Computed values

compound & system & functional & remark & result \\
\hline
OH-terminated amorphous TiO2 (4.1 OH nm⁻²) & reaction O-H* + Hf(NMe2)4 → O-Hf(NMe2)3* + HNMe2 (Hf(NMe2)4 = tetrakis(dimethylamido)hafnium) at a full inhibitor layer of bis(dimethylamino)dimethylsilane (bound by SiMe2(NMe2)2 + H* → SiC4H12N* + C2H7N; 2.0 per nm²), at a gas pressure of 10 Pa, in a 1.46 nm² simulation cell & transition-state theory on rev-vdW-DF2//r²SCAN+rVV10 & not checked against measurements; from a constrained structure, not a true saddle; one patch of a glass that a learned potential made; the true top may be higher; with estimated vibrations & Arrhenius activation energy of the reaction from the adsorbed state (250 °C) 0.72 eV; log10 of the rate constant of the reaction from the adsorbed state in s⁻¹ (250 °C) 2.3; log10 of the reverse rate constant in s⁻¹ (250 °C) 1.5; log10 of the reaction probability per collision (250 °C) -10.7 \\
ligand-elimination step IrH* + H* → Ir* + H2* on Ir(111) & - & harmonic transition-state theory on rev-vdW-DF2 & this method missed its lab check on barriers; probably too high; no saddle, and the path may rise further & log10 of the forward rate constant in s⁻¹ (200 °C, per site at unit coverages) 4.8; log10 of the forward rate constant in s⁻¹ (300 °C, per site at unit coverages) 6.7; log10 of the forward rate constant in s⁻¹ (400 °C, per site at unit coverages) 8.1; log10 of the backward rate constant in s⁻¹ (300 °C, per site at unit coverages) 12.4 \\
Ge(100)-(2×1), with one F on each dimer atom & etch step (*Ge)GeF3 + HF(g) → *GeH + GeF4(g) (HF breaking the last Ge-Ge back bond; once the site has reacted with 2 F2), 1.28 nm² cell & r²SCAN+rVV10 & may include the relief of strain in an etched pit & change in the cell's outward dipole (after the step, with any gaseous product gone, from the surface before the step) 0.15 e Å \\
P at the coincidence interface of Ru(0001) with O-terminated α-quartz SiO2(0001) & most stable site, one solute atom per 0.82 nm², matched at 13:4 surface cells, rotated by 13.9°, SiO2 strained by -0.9% and -0.9% & DFT (r2SCAN) & an idealized interface, with no sites tried inside the SiO2 & shortest P-O distance from the solute 1.58 Å; Bader charge of the P solute 1.69 e; Voronoi volume of the P solute 10.6 Å³ \\